Computed values

Calculations on Zn at the Ru(0001)/N-terminated WC-type TaN(0001) coincidence interface (optimal segregation site, A = 1.01 nm² per solute, coincidence lattice of 16:13 surface meshes, azimuthal rotation 13.9°, TaN strained by 2.2% and 2.2%) with DFT-r2SCAN (remark: an idealized interface, with no sites tried inside the TaN) yield a r_min(Zn–N) measured from the solute of 2.16 Å, a r_min(Zn–Ru) measured from the solute of 2.64 Å, a r_min(Zn–Ta) measured from the solute of 2.97 Å, a Bader charge of the Zn solute of 0.62 e and an atomic volume of the Zn solute (Voronoi) of 13.0 Å^3.